First-principles data

Task: estimate the PET-MAD-S 1.6+D3(BJ) (machine-learned potential) result for AgCu2PSe4 (space group I-42m).
Answer: elastic tensor component C44 22.03 GPa, isotropic Poisson ratio (VRH) 0.363, longitudinal sound speed in the polycrystalline material 3.998 km s⁻¹, shear sound speed (polycrystalline) 1.853 km s⁻¹ and elastic Debye temperature θ_D 224.1 K

Q: What does GFN1-xTB (tight binding) give for In4GaYN6 (space group P3)?
A: The elastic tensor component C44 is 10.34 GPa, the isotropic Poisson ratio (VRH) is 0.352, the longitudinal sound speed in the polycrystalline material is 3.324 km s⁻¹, the shear sound speed (polycrystalline) is 1.588 km s⁻¹ and the elastic Debye temperature θ_D is 224.6 K.

Q: What does PET-MAD-S 1.6 (machine-learned potential) give for Nb2TaAu2 (space group I4/mmm)?
A: The elastic tensor component C44 is 71.47 GPa, the isotropic Poisson ratio (VRH) is 0.338, the longitudinal sound speed in the polycrystalline material is 4.068 km s⁻¹, the shear sound speed (polycrystalline) is 2.012 km s⁻¹ and the elastic Debye temperature θ_D is 258.0 K.

Q: What does r2SCAN+rVV10 give for RePt2SSe5 (space group P3m1) (remark: doubtful)?
A: The elastic tensor component C44 is 22.53 GPa and the isotropic Poisson ratio (VRH) is 0.220.

Q: What does MACE-MPA-0 (machine-learned potential) give for Ti3Ru2Tl3 (space group P-62m)?
A: The elastic tensor component C44 is 44.72 GPa, the isotropic Poisson ratio (VRH) is 0.332, the longitudinal sound speed in the polycrystalline material is 3.983 km s⁻¹, the shear sound speed (polycrystalline) is 1.996 km s⁻¹ and the elastic Debye temperature θ_D is 253.5 K.

Task: estimate the MACE-MPA-0 (machine-learned potential) result for Ta2Co3Si (space group P63/mmc).
Answer: elastic tensor component C44 86.91 GPa, isotropic Poisson ratio (VRH) 0.299, longitudinal sound speed in the polycrystalline material 5.798 km s⁻¹, shear sound speed (polycrystalline) 3.103 km s⁻¹ and elastic Debye temperature θ_D 441.4 K

Task: estimate the PET-OMAD-S+D3(BJ) (machine-learned potential) result for Cd3Zn5Te8 (space group R3m).
Answer: elastic tensor component C44 16.49 GPa, isotropic Poisson ratio (VRH) 0.332, longitudinal sound speed in the polycrystalline material 3.547 km s⁻¹, shear sound speed (polycrystalline) 1.779 km s⁻¹ and elastic Debye temperature θ_D 193.1 K

Q: What does PET-OMAD-S (machine-learned potential) give for MgCu5S3Te3 (space group P3m1)?
A: The elastic tensor component C44 is 2.25 GPa, the isotropic Poisson ratio (VRH) is 0.468, the longitudinal sound speed in the polycrystalline material is 3.688 km s⁻¹, the shear sound speed (polycrystalline) is 0.911 km s⁻¹ and the elastic Debye temperature θ_D is 112.2 K.

Q: What does MACE-MPA-0 (machine-learned potential) give for CrPd5Cu2 (space group I4/mmm) (with the lattice vectors of CrNi5Cu2)?
A: The elastic tensor component C44 is 213.1 GPa, the isotropic Poisson ratio (VRH) is 0.374, the longitudinal sound speed in the polycrystalline material is 7.226 km s⁻¹, the shear sound speed (polycrystalline) is 3.244 km s⁻¹ and the elastic Debye temperature θ_D is 485.4 K.

Q: What does PET-OMat-S (machine-learned potential) give for V5Mo2 (space group I4/mmm)?
A: The elastic tensor component C44 is 13.48 GPa, the isotropic Poisson ratio (VRH) is 0.418, the longitudinal sound speed in the polycrystalline material is 5.628 km s⁻¹, the shear sound speed (polycrystalline) is 2.108 km s⁻¹ and the elastic Debye temperature θ_D is 294.8 K.

Q: What does MACE-MPA-0 (machine-learned potential) give for MnNi5Ga4 (space group P4/mmm)?
A: The elastic tensor component C44 is 81.85 GPa and the isotropic Poisson ratio (VRH) is 0.406.

Q: What does SevenNet-0 (machine-learned potential) give for CoV2Si2 (space group P4/mbm)?
A: The elastic tensor component C44 is 95.93 GPa, the isotropic Poisson ratio (VRH) is 0.349, the longitudinal sound speed in the polycrystalline material is 6.917 km s⁻¹, the shear sound speed (polycrystalline) is 3.332 km s⁻¹ and the elastic Debye temperature θ_D is 479.6 K.

Q: What does PET-OMat-S (machine-learned potential) give for AgGa2PSe2 (space group I-4m2)?
A: The elastic tensor component C44 is 28.34 GPa, the isotropic Poisson ratio (VRH) is 0.312, the longitudinal sound speed in the polycrystalline material is 4.204 km s⁻¹, the shear sound speed (polycrystalline) is 2.199 km s⁻¹ and the elastic Debye temperature θ_D is 253.5 K.

Q: What does MACE-MPA-0 (machine-learned potential) give for NaSc2NbO6 (space group R3)?
A: The elastic tensor component C44 is 50.66 GPa, the isotropic Poisson ratio (VRH) is 0.287, the longitudinal sound speed in the polycrystalline material is 6.914 km s⁻¹, the shear sound speed (polycrystalline) is 3.779 km s⁻¹ and the elastic Debye temperature θ_D is 540.5 K.

Q: What does PET-OMAD-S (machine-learned potential) give for NaAlGeSe4 (space group I-4) (with the lattice vectors of AgAlGeSe4)?
A: The elastic tensor component C44 is 11.45 GPa, the isotropic Poisson ratio (VRH) is 0.402, the longitudinal sound speed in the polycrystalline material is 3.320 km s⁻¹, the shear sound speed (polycrystalline) is 1.346 km s⁻¹ and the elastic Debye temperature θ_D is 156.6 K.

Task: estimate the PET-OMat-S (machine-learned potential) result for CaScPd2As2 (space group P-3m1).
Answer: elastic tensor component C44 26.79 GPa, isotropic Poisson ratio (VRH) 0.345, longitudinal sound speed in the polycrystalline material 4.316 km s⁻¹, shear sound speed (polycrystalline) 2.100 km s⁻¹ and elastic Debye temperature θ_D 261.0 K

Task: estimate the PET-MAD-S 1.6 (machine-learned potential) result for Y3CuAg2Sn3 (space group P-62m).
Answer: elastic tensor component C44 41.71 GPa, isotropic Poisson ratio (VRH) 0.309, longitudinal sound speed in the polycrystalline material 4.061 km s⁻¹, shear sound speed (polycrystalline) 2.137 km s⁻¹ and elastic Debye temperature θ_D 251.8 K

Task: estimate the PET-OMAD-S (machine-learned potential) result for Sc4InSnC2 (space group P-6m2) (with the lattice vectors of Ti4InSnC2).
Answer: elastic tensor component C44 103.0 GPa, isotropic Poisson ratio (VRH) 0.304, longitudinal sound speed in the polycrystalline material 6.962 km s⁻¹, shear sound speed (polycrystalline) 3.694 km s⁻¹ and elastic Debye temperature θ_D 502.9 K

Q: What does r2SCAN give for ZrRuFePb (space group F-43m)?
A: The elastic tensor component C44 is 93.09 GPa, the isotropic Poisson ratio (VRH) is 0.285, the longitudinal sound speed in the polycrystalline material is 5.150 km s⁻¹, the shear sound speed (polycrystalline) is 2.825 km s⁻¹ and the elastic Debye temperature θ_D is 368.0 K.

Task: estimate the PET-MAD-S 1.6 (machine-learned potential) result for InAl3As2Bi2 (space group P3m1).
Answer: elastic tensor component C44 23.00 GPa, isotropic Poisson ratio (VRH) 0.287, longitudinal sound speed in the polycrystalline material 3.950 km s⁻¹, shear sound speed (polycrystalline) 2.159 km s⁻¹ and elastic Debye temperature θ_D 234.3 K

Task: estimate the SevenNet-l3i5 (machine-learned potential) result for CoNiV2P4 (space group P-3m1).
Answer: elastic tensor component C44 112.4 GPa, isotropic Poisson ratio (VRH) 0.341, longitudinal sound speed in the polycrystalline material 7.213 km s⁻¹, shear sound speed (polycrystalline) 3.543 km s⁻¹ and elastic Debye temperature θ_D 506.0 K

Q: What does MACE-MPA-0 (machine-learned potential) give for Mn3Pt4In (space group I4/mmm) (remark: not the ground state)?
A: The elastic tensor component C44 is 91.71 GPa, the isotropic Poisson ratio (VRH) is 0.366, the longitudinal sound speed in the polycrystalline material is 4.137 km s⁻¹, the shear sound speed (polycrystalline) is 1.903 km s⁻¹ and the elastic Debye temperature θ_D is 255.1 K.

Q: What does PET-MAD-S 1.6 (machine-learned potential) give for TiTa2Mo5 (space group I4/mmm)?
A: The elastic tensor component C44 is 56.99 GPa, the isotropic Poisson ratio (VRH) is 0.327, the longitudinal sound speed in the polycrystalline material is 4.875 km s⁻¹, the shear sound speed (polycrystalline) is 2.471 km s⁻¹ and the elastic Debye temperature θ_D is 325.2 K.

Q: What does PET-OMat-S (machine-learned potential) give for MnNi7 (space group I4/mmm)?
A: The elastic tensor component C44 is 126.8 GPa, the isotropic Poisson ratio (VRH) is 0.290, the longitudinal sound speed in the polycrystalline material is 5.866 km s⁻¹, the shear sound speed (polycrystalline) is 3.188 km s⁻¹ and the elastic Debye temperature θ_D is 475.7 K.